First-principles data

We ran r2SCAN meta-GGA on ZrAu5Ag2 (space group I4/mmm) and found that its density of states within about 0.2 eV of the Fermi level is 0.321 states/eV per atom.
When Cu8Ge (space group I4/mmm) ((001) biaxial strain, ε = -0.5%) is calculated with DFT (PBEsol), the density of states within about 0.2 eV of the Fermi level is 0.285 states/eV per atom, the energy relative to the unstrained cell is 0.324 meV/atom and the mean in-plane stress, positive in tension is -0.828 GPa.
When Y2Ir6B (space group Fm-3m) (-1% biaxial strain in the (001) plane) is calculated with DFT (PBEsol), the density of states within about 0.2 eV of the Fermi level is 0.447 states/eV per atom, the energy relative to the unstrained cell is 4.055 meV/atom and the mean in-plane stress, positive in tension is -4.425 GPa.
When Pd4Cu3Sn2 (space group C2/m) ((100) biaxial strain, ε = +2%) is calculated with HSE06 hybrid DFT, the density of states within about 0.2 eV of the Fermi level is 0.224 states/eV per atom and the mean in-plane stress, positive in tension is 4.241 GPa.
We ran HSE06 hybrid DFT on AuAl (space group P21/m) and found that its density of states within about 0.2 eV of the Fermi level is 0.193 states/eV per atom.
We ran mTASK on Zn3NbAu4 (space group P4/mmm) and found that its density of states within about 0.2 eV of the Fermi level is 0.344 states/eV per atom.
We ran r2SCAN meta-GGA on RuNi2Si4 (space group R-3m) and found that its density of states within about 0.2 eV of the Fermi level is 0.422 states/eV per atom, its shear modulus (Hill average) is 56.00 GPa, its Young's modulus (Hill average) is 152.3 GPa, its elastic constant C11 is 230.6 GPa, its elastic constant C12 is 191.3 GPa and its elastic constant C13 is 107.3 GPa.
When PdNiAu6 (space group I4/mmm) (+2% biaxial strain in the (001) plane, other dimensions held) is calculated with vdW-DF3-opt1, the density of states within about 0.2 eV of the Fermi level is 0.489 states/eV per atom.
When LiIr2AgO6 (space group R3) is calculated with DFT (PBEsol), the density of states within about 0.2 eV of the Fermi level is 0.624 states/eV per atom.
When Al4N2AsSb (space group Pmm2) ((100) biaxial strain, ε = -1%) is calculated with HSE06 hybrid DFT, the density of states within about 0.2 eV of the Fermi level is 0.148 states/eV per atom.
When La5Cu4Al (space group P4/mmm) is calculated with OFR2 (remark: doubtful), the density of states within about 0.2 eV of the Fermi level is 0.772 states/eV per atom.
When Sr4Au3Sb (space group I4/mmm) is calculated with r²SCAN+SOC, the density of states within about 0.2 eV of the Fermi level is 0.473 states/eV per atom.